According to PBEsol+SOC, FePSe4 (space group C2/m) has a DOS within ~0.2 eV of EF of 0.441 states/eV per atom, a maximum local spin moment of 1.025 Bohr magnetons and a maximum on-site orbital magnetic moment (absolute value) of 0.044 Bohr magnetons. At the SevenNet-0 (machine-learned potential) level, Sr2Sc2O5 (space group P4/mmm) shows a softest optical mode frequency at q = 0 (negative if unstable) of -58.85 cm-1. At the r²SCAN level, Ag2SiO3 (space group P212121) shows a CBM effective mass of 0.50 m0. At the DFT-LDA level, Nb2Cu (space group P63/mmc) (at 20 GPa) shows a DOS within ~0.2 eV of EF of 0.806 states/eV per atom. According to HSE, Ag2CdSiS2Se2 (space group C2) (+0.8% biaxial strain in the (001) plane) has a cell volume per atom of 24.2 Å^3/atom. According to HSE, Hg3PbS2Se2 (space group Cmm2) (remark: doubtful: it relaxed to a cell whose proportions differ from the given one's by over 8%) has a cell volume per atom of 29.7 Å^3/atom. According to WC, SrRu2Ge2 (space group I4/mmm) has a DOS within ~0.2 eV of EF of 0.430 states/eV per atom. According to GGA-PBEsol, Hg3BiI3 (space group Pm) has a cell volume per atom of 38.9 Å^3/atom.